DFT results

Cm(CN2)F in Cmcm was studied in DFT (r2SCAN), where its first-neighbor distance r(C–N) equals 1.22 Å and its nearest-neighbour distance d(Cm–F) equals 2.47 Å.
SrMgZn2Al2 in P-3m1 was studied in DFT (r2SCAN), where its density of states at the Fermi energy equals 0.35 per eV per atom.
Within r2SCAN+rVV10, Ba5Sb2 in C2/c is found to have an avg. Bader vol. (Ba) of 43.3 Å³ and an avg. Bader vol. (Sb) of 57.7 Å³.
Sr2B5O9(OH)·H2O in P1 was studied in DFT (r2SCAN), where its ΔEf equals -2.51 eV/atom.
Sc4Bi2SbAs in P2/m was studied in r2SCAN+rVV10, where its ΔEf equals -1.09 eV/atom.
Ca3Rh2H in C2/c was studied in DFT (r2SCAN), where its CIELAB lightness L* equals 74, its color coordinate a* equals -1, its CIELAB b* equals -1 and its chroma (C*ab) equals 1.
BAsO3 in P21/c was studied in r2SCAN+rVV10, where its me* (20° from a*) equals 1.0 m0, its effective electron mass in the b direction equals 1.1 m0 and its electron effective mass at 11° from [10−1] equals 1.7 m0.
RbPaAs2O6 in R-3 was studied in DFT (r2SCAN), where its theoretical energy band gap equals 2.97 eV.
TiTa3S6 in P6322 was studied in DFT (r2SCAN), where its magnetisation μ0M equals 0.066 T and its spin polarisation at the Fermi level equals 81 %.
Ti2Ni2Zn in P4/mbm was studied in DFT (r2SCAN), where its average Ti Bader charge equals 1.37 e, its average Ni Bader charge equals -1.22 e and its average Zn Bader charge equals -0.30 e.
Li5MnN4 in Pmmn was studied in DFT (r2SCAN), where its average Li Bader charge equals 0.87 e, its average Mn Bader charge equals 1.61 e and its average N Bader charge equals -1.49 e.
Ra(OH)Br in Pnma was studied in DFT (r2SCAN), where its effective electron mass in the b direction equals 0.31 m0, its me*[001] equals 0.35 m0 and its electron effective mass along a equals 0.36 m0.
C8H6F3N5O2 in P-1 was studied in r2SCAN+rVV10, where its ΔEf equals -0.43 eV/atom.
Ba(ClO4)2 in Fddd was studied in DFT (r2SCAN), where its me*[001] equals 0.62 m0, its electron effective mass along a equals 0.67 m0 and its effective electron mass in the b direction equals 0.79 m0.
Within DFT (r2SCAN), MgHf5Ir6 in Immm is found to have a first-neighbor distance r(Hf–Ir) of 2.77 Å and a first-neighbor distance r(Mg–Ir) of 2.84 Å.
Ag2MnCr2Se6 in C2/m was studied in DFT (r2SCAN), where its Ag-site Vzz equals -7.18 ×10²¹ V/m², its EFG asymmetry parameter η at the Ag site equals 0.47, its Mn-site Vzz equals -0.99 ×10²¹ V/m², its EFG asymmetry parameter η at the Mn site equals 0.91, its absolute value of the nuclear quadrupole coupling constant of manganese equals 7.89 MHz and its Mn NQR frequency ν_NQR (highest line) equals 2.12 MHz.
K2Zr(NH2)6 in R-3c was studied in DFT (r2SCAN), where its ΔEf equals -0.55 eV/atom.
Within DFT (r2SCAN), Sc4Ni2ZnGa in R-3m is found to have a reflectance dip wavelength of 720 nm and a dip reflectance of 33 %.
Pb2YTaO6 in C2/m was studied in r2SCAN shifted to the HSE06 gap with spin–orbit coupling, where its direct absorption onset at α = 1 μm⁻¹ equals 3.03 eV, its theoretical excess of the optical onset over the energy gap equals 0.27 eV, its direct absorption onset at α = 10 μm⁻¹ equals 4.00 eV, its α at 589 nm (direct transitions only) equals 0.00 per μm and its ideal solar cell efficiency for a 0.5 μm thick absorber with direct absorption only equals 3.9 %.
CaMg2Zn in Cmcm was studied in DFT (r2SCAN), where its ε2^inter(3 eV) equals 3.5 and its ε2^inter(5 eV) equals 2.9.
Within DFT (r2SCAN), La2Ru2B2C in C2/m is found to have an avg. Bader vol. (La) of 21.7 Å³, an avg. Bader vol. (Ru) of 17.6 Å³, an avg. Bader vol. (B) of 13.9 Å³ and an avg. Bader vol. (C) of 11.9 Å³.
Within DFT (r2SCAN), LuCoIr2B2 in Cmmm is found to have a Lu-site Vzz of 14.0 ×10²¹ V/m², an EFG asymmetry parameter η at the Lu site of 0.83, an absolute value of the nuclear quadrupole coupling constant of lutetium of 1183 MHz, a Lu NQR frequency ν_NQR (highest line) of 235 MHz, a Co-site Vzz of -1.29 ×10²¹ V/m² and an EFG asymmetry parameter η at the Co site of 0.42.
Within r2SCAN+rVV10, the 121Sb Mössbauer spectrum of Y7SbP5 in Cmcm is found to have a Sb IS vs. InSb of 1.51 mm/s, a Sb quadrupole coupling constant of 5.05 mm/s, a Sb-site Vzz of -11.5 ×10²¹ V/m² and an EFG asymmetry parameter η at the Sb site of 0.77.
Na3Cr3TiS8 in R-3m was studied in DFT (r2SCAN), where its average spin moment per Cr atom including induced moments equals 3 μB.